First-principles data

Formula & System & Functional & Core-level Ru 3d5/2 binding energy (from the Fermi level, calibrated to one measured line) [eV] & Core-level Ru 3d5/2 binding-energy shift (relative to the substrate's own line) [eV] \\
\hline
(2×2)-O_hcp/Ru(0001) at θ_O = 0.25 & surface Ru atom (bonded to O and 9 Ru, and to C of the adsorbate; 1.1 Å below the adsorbate-free surface's top heavy atom; one of 2 alike) beside intact adsorbed CH3, 0.99 nm⁻² coverage & PBEsol ΔSCF on r2SCAN+rVV10 geometries & 280.14 & 0.14 \\